1T-Sc2CCl2 [P-3m1] by r2SCAN+rVV10 => volume 18 Å³ per atom
Sc3BCF [#164] by DFT (r2SCAN) => volume 14 Å³ per atom
AgSc2O4H [R-3m] by r2SCAN+rVV10 => volume 12 Å³ per atom
AlLa2Si3 [#44] by r2SCAN+rVV10 => volume 22 Å³ per atom
Ca2Tl5N [P-3m1] by r2SCAN+rVV10 => volume 25 Å³ per atom
Li4Pt4BeB [P4/m] by DFT (r2SCAN) => volume 14 Å³ per atom
barium perrhenate [#146] by DFT (r2SCAN) => volume 25 Å³ per atom
VLi3S4 [#31] by DFT (r2SCAN) => volume 21 Å³ per atom